Calculated properties

scalar-relativistic r2SCAN gives an isolated neutral In–Lu atom pair (lowest-lying state found, measured from the free-atom dissociation limit) (remark: not checked against measurements) an interaction potential at an internuclear distance of 0.9 Å of 408.7 eV, an interaction potential at an internuclear distance of 1 Å of 255.8 eV, an interaction potential at an internuclear distance of 1.1 Å of 165.5 eV, an interaction potential at an internuclear distance of 1.2 Å of 109.1 eV, an interaction potential at an internuclear distance of 1.3 Å of 72.79 eV and an interaction potential at an internuclear distance of 1.4 Å of 49.00 eV. ωB97M(2) with measured sublimation enthalpies and rev-vdW-DF2's formation energy of the solid gives the reaction Cu(acac)2(g) + 2 [AlI3]2(g) + 4 H2(g) → CuAl2(s) + 2 Al(acac)I2(g) + 8 HI(g) (acac: acetylacetonate) (remark: the same calculation in ωB97M-V missed its lab check) a ΔH_rxn(298 K) of 3.74 eV. r2SCAN-D4/SMD//B3LYP-D4 gives the aqueous cleavage of the Si-O bond of SiF3-OSi(CH3)3 (a cluster model of a silylated oxide or low-k film) by acid hydrolysis with H3O⁺ (extra explicit waters: 3, etchant: 1 M, mechanism: associative) (remark: this method missed its lab check; a structure keeps a stray imaginary mode) a free energy of adduct intermediate IM3 with respect to the isolated reactants at 25 °C of 49.7 kJ mol⁻¹. LAK + Boltzmann transport gives Pnma Rh2Si(010) with one adsorbed Cl atom per cell (80 Å² surface cell) (remark: the same calculation in r2SCAN missed its lab check on pure metals; a wider cell would probably scatter more) a surface diffuseness 1 − p (0 = fully specular) of 0.691, a one surface's contribution to (ρ − ρ_0)d in a thick film, averaged over all current directions of 16.55 μΩ cm nm, a surface-scattering contribution to the resistivity–thickness product per surface, thick-film limit, current along [100] of 22.56 μΩ cm nm, a surface-scattering contribution to the resistivity–thickness product per surface, thick-film limit, current along [001] of 10.53 μΩ cm nm, a non-specular (diffuse) scattering cross section per defect of 18.6 Å² and a Δ(ρt)/n_d with n_d in nm⁻² (clean surface as reference) of 4.45 μΩ cm nm. BEEF-vdW on rev-vdW-DF2 geometries gives an ordered monolayer of the carboxylic acid C13H23F3O2 (R-COOH → RCOO* + ½ H2, R = 12,12,12-trifluorododecyl) on bare (111)-oriented copper surface (packing density 3.04 molecules/nm², 1 per supercell) (remark: not checked against measurements) a monolayer formation energy per molecule from the uncoated substrate and the vapor (negative values favorable) of -1.21 eV and a work function of the surface without the monolayer of 4.98 eV. r2SCAN+rVV10 gives the reaction Al* + 3 F* + 3 HBr(g) → AlBr3(g) + 3 HF(g) at the added Al atom (originally bonded to 5 F) on α-AlF3(01-12) with one added AlF3 unit (1.92 nm² cell) (remark: this method missed its lab check on which materials etch) an overall reaction energy, normalized per atom removed of 4.18 eV. optB88-vdW//r2SCAN+rVV10 predicts that (cyclopentadienyl)tris(dimethylamido)hafnium adsorbed on a full inhibitor layer of acetic acid (bound by AcOH → C2H3O2* + ½ H2; 7.4 per nm²), less one molecule per cell, on W (110), bare (surface cell area 1.48 nm²) (remark: not checked against measurements) has a molecular adsorption energy (negative if bound) of -0.67 eV. HSE06 on r2SCAN geometries predicts that an O atom (bonded to 3 In and 1 Ga; 3.88 Å from the defect) at an O vacancy (charge +2; the missing O was bonded to 3 In and 1 Ga; nearest metals Ga at 2.1 Å, In at 2.4 Å, In at 2.6 Å, Ga at 3.2 Å and In at 3.3 Å) in a-In-Ga-O (cation ratio In:Ga = 2:1) (remark: such values missed their lab check; a learned potential made the glass) has a nuclear quadrupole coupling constant C_Q of ¹⁷O of -1.26 MHz. r2SCAN on r2SCAN+rVV10 geometries gives a C atom (bonded to 3 H and Al) of gaseous methylaluminium (AlMe) (single molecule in vacuum) a Bader effective charge of carbon in the ground state of -0.76 e and a net Bader charge of the core-ionized carbon atom, core-hole charge included of -1.38 e. LAK predicts that NSn3Zr5 (P63/mcm) (r2SCAN-optimized geometry) has a product of bulk resistivity and electron mean free path for current along a, with constant mean free path of 32.9 ×10⁻¹⁶ Ω m², a ρλ along the c axis at constant λ of 18.0 ×10⁻¹⁶ Ω m² and a constant-mean-free-path ρλ (harmonic mean over the three principal axes) of 25.8 ×10⁻¹⁶ Ω m². LDA on PBEsol geometries predicts that a random distribution of Ca on the Al sublattice of Al2Ca (Fd-3m) (concentration 9% on the aluminum sublattice, 5.9 per 100 sites overall) has a DOS at E_F of 0.51 states/(eV atom). HSE predicts that a pair made of H in an interstitial position and the Al vacancy in α-Al2O3 (charge -1, spin 1/2, about C1 symmetry, nucleus: Al with 6 O at 1.75 to 2.08 Å, 1.94 Å from the atom with the most spin) (remark: the isotropic part lacks core polarization) has a ²⁷Al principal hyperfine constant A_ii (smallest in magnitude) of -12.7 MHz, an aluminum-27 A-tensor principal value ranked second by magnitude of -16.3 MHz and a principal ²⁷Al hyperfine coupling of largest magnitude of -16.3 MHz. GGA-PBEsol gives Ba-substituted polar orthorhombic HfO2 with Ba on 3.12% of cation sites and 1.56% of the O sites vacant to compensate it ((111) film, +1% biaxial strain, Hf31BaO63 SQS cell, homogeneous polarization switching via the tetragonal phase) (remark: the same calculation in r2SCAN+rVV10 missed its lab check; the tetragonal structure is distorted; real films switch at far lower fields) an intrinsic coercive field from the maximum slope of the switching path, forward of 18.7 MV/cm and an intrinsic E_c from the steepest slope of the path (backward) of 9.1 MV/cm. transition-state theory on optB88-vdW//r2SCAN+rVV10 predicts that the reaction HfCl4 → HfCl3* + Cl* at a full inhibitor layer of 3-hexyne (bound by hexyne → C6H9* + ½ H2; 3.3 per nm²), less one molecule per cell, on Mo (110), bare (1.54 nm² supercell, gas pressure 10 Pa) (remark: not checked against measurements; from a constrained structure, not a true saddle; the rate leaves out the wait in a deeper state, so may be far too fast; the top may be a constrained point on the way into the layer; with estimated vibrations) has an Arrhenius activation energy of the reaction from the adsorbed state at 250 °C of 0.46 eV, a log10 k_fwd (k_fwd in s⁻¹, adsorbed reactant) at 250 °C of 8.4, a log10 of the back-reaction rate constant in s⁻¹ at 250 °C of -1.4 and a decadic logarithm of the reaction probability per incident molecule at 250 °C of -2.9. optB88-vdW//rev-vdW-DF2 predicts that atomic O on CH-precovered Ir(111) (3.9 CH/nm²) (supercell area of 1.03 nm²) (remark: the same calculation in rev-vdW-DF2 missed its lab check on clean surfaces) has an E_form using H2O gas and H2 gas as references of 0.65 eV and a change in E_ads with respect to the pristine surface (positive = less strongly bound) of 0.25 eV. HSE06 on r2SCAN geometries gives an O atom (bonded to 2 Ga and 1 Zn at 1.84 to 2.02 Å) in amorphous multicomponent oxide with In, Ga and Zn cations in a mole ratio of 1:1:2 (quenched structure 4, no defects) (remark: such values missed their lab check; a learned potential made the glass; the sign means little, as η is near 1) a nuclear quadrupole coupling constant C_Q of ¹⁷O of 4.75 MHz. HSE06 on r2SCAN geometries gives an In atom (neighbours O at 2.07, 2.11, 2.13, 2.15 and 2.23 Å; nearest metal Ga at 3.20 Å; 2.54 Å from the defect) at an O vacancy (charge +1; the missing O was bonded to 3 In and 1 Ga; nearest metals Ga at 1.8 Å, In at 2.3 Å, In at 2.5 Å, In at 2.7 Å and Ga at 3.3 Å) in reduced-density amorphous InGaZnO4 (ρ = 5.53 g cm⁻³) (remark: a learned potential made the glass; this form is never the stable one in HSE06) an atomic s spin population ρ_s in the PAW sphere of 0.002 electrons, a p component of the local spin magnetization in the PAW sphere of 0.001 electrons and a l = 2 spin population in the atom's PAW augmentation sphere of 0.001 electrons. GGA-PBEsol gives Ta (Im-3m) (sheared along [-1-11] on the (112) plane with hydrostatic pressure held at 4 GPa, remaining stresses relaxed, stress and strain referenced to the hydrostatically compressed crystal) a shear component of the Cauchy stress at an imposed shear strain of 1.4% of 0.93 GPa, a shear component of the Cauchy stress at an imposed shear strain of 3.5% of 2.27 GPa, a shear component of the Cauchy stress at an imposed shear strain of 7% of 4.38 GPa, a shear component of the Cauchy stress at an imposed shear strain of 10.5% of 5.78 GPa and a shear component of the Cauchy stress at an imposed shear strain of 14% of 6.66 GPa. r2SCAN+rVV10 predicts that a 5-layer stack of MoS2 in AbA CaC BcB AbA BaB stacking (stacking written from the bottom layer up, anion sites capitalized) (remark: not checked against measurements) has a calculated band gap of 1.05 eV. DD-PBE0 on HSE06 geometries predicts that As incorporated on the Zn sublattice in OZn (charge +2, spin 1/2, about C3v symmetry, nucleus: As with 4 O at 1.79 to 1.86 Å, part of the defect and with the most spin) (remark: this charge is never the stable one) has a C_Q(⁷⁵As) of -19.8 MHz and an atomic spin population (Voronoi partitioning) of 0.215 electrons. r2SCAN with HSE06 band edges gives P incorporated on the Si sublattice in HfO4Si (I41/amd) (best-case growth conditions for incorporation, μ_P = 0 eV and μ_Si = -2.22 eV with the elemental standard states as zero) (remark: not checked against measurements) a formation energy E_f of the defect with charge +1 for a Fermi level at the top of the valence band of -3.88 eV, a formation energy E_f of the defect with charge -1 for a Fermi level at the top of the valence band of 7.39 eV and a formation energy (E_F = E_g/2) of -0.26 eV. RPBE//rev-vdW-DF2 gives the reaction H2O* + O* → 2 OH* on Mo/Si-terminated tetragonal MoSi2(110) (remark: not checked against measurements) a Δ_rE for separately adsorbed species of 0.09 eV. ωB97M-V without VV10//ωB97X-D3(BJ) predicts that gaseous TeCl(SH) (name: chloro(sulfanyl)tellurium) has a molecular dipole moment of 1.91 D. r2SCAN with a full core hole gives an O atom (neighbours Zn at 1.94 Å (which has 4 O), Zn at 1.96 Å (4 O), Zn at 1.97 Å (4 O), Zn at 2.05 Å (5 O)) in amorphous multicomponent oxide with In, Ga and Zn cations in a mole ratio of 1:1:4 (pristine structure from quench run 4, 1 eV line broadening, absolute energy scale set by the measured peak of ZnO) (remark: such values missed their lab check; a learned potential made the glass) a X-ray absorption onset E_onset at the O K edge (0.25 Mb criterion) of 531.96 eV, an E_centroid (O K-edge XAS, 528–548 eV) of 538.78 eV, a 1st peak energy in O K-XANES (of 3 peaks) of 534.2 eV, an E_peak (O K-edge XAS, 2nd of 3 peaks) of 539.1 eV and a photon energy at the 3rd of 3 O K-edge absorption maxima of 546.0 eV. r2SCAN+rVV10 gives Si:ZrO2, tetragonal P42/nmc, 12.5% cation-site substitution, dopants ordered into adjacent cation planes in turn perpendicular to the polar-phase b axis (Zr28Si4O64 cell at its equilibrium lattice parameters) a mean Born charge of silicon of 3.94 e, a mean Born charge of zirconium of 5.39 e and a mean Born charge of oxygen of -2.60 e. PBEsol ΔSCF on HSE06 geometries predicts that a Si atom (bonded to 5 O at 1.66 to 1.81 Å; 1.8 Å from the defect's centre; 3.9 Å into the amorphous SiO2 from the interface) at an O dangling bond (backed by one Si) (charge -1; 3.1 Å into the amorphous SiO2 from the interface) in a stack of SiO2 on (001) silicon (model 4) (remark: atoms' shifts narrowly missed their lab check; one small model of the interface; the frozen core made Si's shifts 12% too large in test molecules) has a Si 2p binding energy shift with respect to the same atom without the defect of -0.99 eV, a Si 2p ΔBE, initial-state part (with defect minus without, same atom) of -0.85 eV and a final-state (screening) contribution to the Si 2p binding energy shift relative to the same atom in the defect-free structure of -0.14 eV. RPBE//rev-vdW-DF2 gives CH3CHCH* → CH2CHCH* + H* on Al/Ir-terminated IrAl(110) (remark: not checked against measurements) a Δ_rE for separately adsorbed species of 0.19 eV. harmonic transition-state theory on rev-vdW-DF2 predicts that the reaction Ta(NH)Cl* → TaCl* + NH* on N-terminated ε-TaN(10-11) (remark: this method missed its lab check on barriers; the saddle has no imaginary mode on a rigid slab) has a log10 k_fwd (s⁻¹) at 200 °C of 4.4, a log10 k_fwd (s⁻¹) at 300 °C of 5.8, a log10 k_fwd (s⁻¹) at 400 °C of 6.8 and a log10 k_b (s⁻¹ per site, unit coverages) at 300 °C of 7.9. r2SCAN on r2SCAN+rVV10 geometries gives a Cl atom (bonded to Mo; one of 2 alike) of intact adsorbed MoO2Cl2 on clean GaAs(110) (surface coverage 0.74 nm⁻²) (remark: less sure, as electrons probably drifted into a level that the hole pulls down) a net Bader charge of the core-ionized chlorine atom, core-hole charge included of 0.07 e and an increase in the adsorbate's Bader electron population with the core hole (an overestimate of the charge transfer) of 0.41. GGA-PBEsol gives rock salt Al0.75Sc0.25N with Lu on 8.33% of the cation sites (stress-free, one quasi-random Al32Sc12Lu4N48 cell) (remark: the same calculation in r2SCAN+rVV10 missed its lab check) an energy relative to the wurtzite phase of 76.7 meV per formula unit. HSE06-D3(BJ)//r2SCAN+rVV10 gives the reaction Mo(MeCp)(CO)2(NO) → Mo(CO)2(NO)* + MeCp* (Mo(MeCp)(CO)2(NO) = dicarbonyl(methylcyclopentadienyl)(nitrosyl)molybdenum) on Cu2O(100) surface bearing 5.6 bridging OH groups per nm², representing the native oxide of copper (surface cell area 1.43 nm²) (remark: not checked against measurements) an annealed-surface reaction energy, separated reactants to adsorbed products of 0.60 eV. r2SCAN-D4//ωB97X-D3(BJ) predicts that the MoO(OH)⁺ + OH + 2e⁻ channel in electron ionization of gas-phase MoO(OH)2 (remark: not checked against measurements; a ground state's spin is unsure) has a 0 K thermochemical threshold energy of 12.41 eV.